First-principles data

formula	space group	case	functional	remark	substitution energy [eV]
NiAuSn₆ intermetallic	C2/m	substitutional lead on the tin site (site 3 of 4), 1 out of 24	vdW-DF-C09	doubtful: it includes the strain energy of another functional's geometry	0.34
BaAg₂GeSe₄	I222	substitutional tin on the germanium site, 1 out of 4	PBEsol	-	-0.05